Simulation summary

According to Stillinger-Weber (force field), S2SeTeZn4 [P3m1] has a compression modulus of 98 GPa.
According to r²SCAN, Ga4P3Sb [Amm2] has a compression modulus of 76 GPa.
Experimentally, Co (Fm-3m) has a bulk modulus of 187 GPa (fcc). According to optB86b-vdW, fcc cobalt metal has a compression modulus of 228 GPa.
According to SevenNet-l3i5 (machine-learned potential), CrMoN5W3 [P3m1] has a compression modulus of 352 GPa.
Experiment gives BAs (F-43m) a bulk modulus of 148 GPa (cubic). According to DFT-LDA, c-boron monoarsenide has a compression modulus of 147 GPa.
According to PET-MAD-S 1.6 (machine-learned potential), B2NP [R3m] has a compression modulus of 227 GPa.
According to r²SCAN, Ca6GeN2Si [Fm-3m] has a compression modulus of 62 GPa.
Experimentally, HfO2 (PbCl2 type, Pnma) has a bulk modulus of 340 GPa. At the DFT-LDA level, rutile HfO2 [P42/mnm] shows a compression modulus of 243 GPa.